GGA-PBEsol predicts that rhombohedral Ba₂Cd₃Ge (R3̄m, #166) has an elastic constant C33 of 61.72 GPa, an elastic constant C44 of 22.23 GPa, an isotropic Poisson ratio (VRH) of 0.285, a longitudinal acoustic velocity (polycrystalline average) of 3.148 km/s, an aggregate shear-wave velocity VS of 1.727 km/s and an elastic-constant Debye temperature TD of 191.0 K.